Simulation summary

1. gas-phase reaction AsBr3 → AsBr2 + Br: a collision-limit estimate on r2SCAN-D4//PBE0-D3(BJ) (remark: not checked against measurements) upper-bound log10 k(p→∞) at 200 °C, with k in s⁻¹ -10.5, upper-bound log10 k(p→∞) at 300 °C, with k in s⁻¹ -5.7, upper-bound log10 k(p→∞) at 400 °C, with k in s⁻¹ -2.4
2. the gas-phase reaction Ti(NHMe)(OMe)3 → Ti(OMe)3 + NHMe: a collision-limit estimate on ωB97M-V//PBE0-D3(BJ) (remark: not checked against measurements) upper-bound log10 k(p→∞) at 200 °C, with k in s⁻¹ -12.3, upper-bound log10 k(p→∞) at 300 °C, with k in s⁻¹ -6.6, upper-bound log10 k(p→∞) at 400 °C, with k in s⁻¹ -2.6
3. gas-phase reaction YCp3(SMe2) → YCp3 + Me2S: a collision-limit estimate on CCSD(T)//PBE0-D3(BJ) (remark: not checked against measurements) upper-bound log10 k(p→∞) at 200 °C, with k in s⁻¹ 10.8, upper-bound log10 k(p→∞) at 300 °C, with k in s⁻¹ 12.1, upper-bound log10 k(p→∞) at 400 °C, with k in s⁻¹ 12.9
4. the gas-phase reaction As(NMe2) → As + NMe2: a collision-limit estimate on ωB97M-V//PBE0-D3(BJ) (remark: not checked against measurements; spin-contaminated; a ground state's spin is unsure) upper-bound log10 k(p→∞) at 200 °C, with k in s⁻¹ -6.4, upper-bound log10 k(p→∞) at 300 °C, with k in s⁻¹ -2.4, upper-bound log10 k(p→∞) at 400 °C, with k in s⁻¹ 0.5
5. gas-phase reaction PdCl2(PMe3)2 → PdCl(PMe3)2 + Cl: a collision-limit estimate on ωB97M(2)//PBE0-D3(BJ) (remark: not checked against measurements) upper-bound log10 k(p→∞) at 200 °C, with k in s⁻¹ -22.8, upper-bound log10 k(p→∞) at 300 °C, with k in s⁻¹ -15.8, upper-bound log10 k(p→∞) at 400 °C, with k in s⁻¹ -10.8
6. gas-phase reaction AlMe2(SiH3) → AlMe(SiH3) + Me: a collision-limit estimate on PBE0-D3(BJ) (remark: not checked against measurements) upper-bound log10 k(p→∞) at 200 °C, with k in s⁻¹ -17.8, upper-bound log10 k(p→∞) at 300 °C, with k in s⁻¹ -11.6, upper-bound log10 k(p→∞) at 400 °C, with k in s⁻¹ -7.2
7. gas-phase reaction NbCl5(AsH3) → NbCl5 + AsH3: a collision-limit estimate on ωB97M-V//PBE0-D3(BJ) (remark: not checked against measurements; at the collision or kT/h limit) upper-bound log10 k(p→∞) at 200 °C, with k in s⁻¹ 13.0
8. gas-phase reaction GaMe2(OH) → GaMe(OH) + Me: a collision-limit estimate on r2SCAN-D4//PBE0-D3(BJ) (remark: not checked against measurements) upper-bound log10 k(p→∞) at 200 °C, with k in s⁻¹ -13.4, upper-bound log10 k(p→∞) at 300 °C, with k in s⁻¹ -7.9, upper-bound log10 k(p→∞) at 400 °C, with k in s⁻¹ -4.0
9. gas-phase reaction Cu(hfac)(CNMe) → Cu(hfac) + CNMe, CNMe: methyl isocyanide, hfac: hexafluoroacetylacetonato: a collision-limit estimate on ωB97M-V//PBE0-D3(BJ) (remark: not checked against measurements) upper-bound log10 k(p→∞) at 200 °C, with k in s⁻¹ -2.7, upper-bound log10 k(p→∞) at 300 °C, with k in s⁻¹ 0.8, upper-bound log10 k(p→∞) at 400 °C, with k in s⁻¹ 3.2
10. gas-phase reaction [LaMe3]2 → 2 LaMe3: a collision-limit estimate on CCSD(T)//PBE0-D3(BJ) (remark: not checked against measurements) upper-bound log10 k(p→∞) at 200 °C, with k in s⁻¹ -6.2, upper-bound log10 k(p→∞) at 300 °C, with k in s⁻¹ -1.9, upper-bound log10 k(p→∞) at 400 °C, with k in s⁻¹ 1.2
11. the gas-phase reaction ZnF(OH) → ZnF + OH: a collision-limit estimate on ωB97M-V//PBE0-D3(BJ) (remark: not checked against measurements) upper-bound log10 k(p→∞) at 200 °C, with k in s⁻¹ -27.1, upper-bound log10 k(p→∞) at 300 °C, with k in s⁻¹ -19.4, upper-bound log10 k(p→∞) at 400 °C, with k in s⁻¹ -13.9
12. gas-phase reaction PCl2(SMe) → PCl2 + SMe: a collision-limit estimate on r2SCAN-D4//PBE0-D3(BJ) (remark: not checked against measurements) upper-bound log10 k(p→∞) at 200 °C, with k in s⁻¹ -8.5, upper-bound log10 k(p→∞) at 300 °C, with k in s⁻¹ -3.8, upper-bound log10 k(p→∞) at 400 °C, with k in s⁻¹ -0.5
13. gas-phase reaction Fe(C6H6)(cod) → Fe(cod) + C6H6, cod: 1,5-cyclooctadiene: a collision-limit estimate on CCSD(T)//PBE0-D3(BJ) (remark: not checked against measurements; a ground state's spin is unsure; a large T1 diagnostic) upper-bound log10 k(p→∞) at 200 °C, with k in s⁻¹ -8.3, upper-bound log10 k(p→∞) at 300 °C, with k in s⁻¹ -3.3, upper-bound log10 k(p→∞) at 400 °C, with k in s⁻¹ 0.2
14. gas-phase reaction Si(NMe2)3(OEt) → Si(NMe2)2(OEt) + NMe2: a collision-limit estimate on PBE0-D3(BJ) (remark: not checked against measurements) upper-bound log10 k(p→∞) at 200 °C, with k in s⁻¹ -22.9, upper-bound log10 k(p→∞) at 300 °C, with k in s⁻¹ -15.3, upper-bound log10 k(p→∞) at 400 °C, with k in s⁻¹ -10.0
15. gas-phase reaction TiCl3(dmae) → TiCl3 + dmae, dmae: 2-dimethylaminoethoxo: a collision-limit estimate on PBE0-D3(BJ) (remark: not checked against measurements) upper-bound log10 k(p→∞) at 200 °C, with k in s⁻¹ -23.4, upper-bound log10 k(p→∞) at 300 °C, with k in s⁻¹ -15.7, upper-bound log10 k(p→∞) at 400 °C, with k in s⁻¹ -10.4
16. gas-phase reaction CoI(CO)4 → CoI(CO)3 + CO: a collision-limit estimate on ωB97M-V//PBE0-D3(BJ) (remark: not checked against measurements; unsure, as CCSD(T) disagrees; a ground state's spin is unsure; at the collision or kT/h limit) upper-bound log10 k(p→∞) at 200 °C, with k in s⁻¹ 13.0, upper-bound log10 k(p→∞) at 300 °C, with k in s⁻¹ 13.1, upper-bound log10 k(p→∞) at 400 °C, with k in s⁻¹ 13.1